Computed values

Within LAK + Boltzmann transport with a constant mean free path, SrTl intermetallic [Pm-3m] (r²SCAN geometry) (remark: not checked against measurements) is found to have a transverse orbital magnetoresistance ratio averaged over three axes for field times mean free path of 100 T nm of 1.1 %, a transverse orbital magnetoresistance ratio averaged over three axes for field times mean free path of 1000 T nm of 27 %, an orbital LMR at B × MFP = 100 T nm (mean of three axes) of 0.18 % and an orbital LMR at B × MFP = 1000 T nm (mean of three axes) of 3.1 %.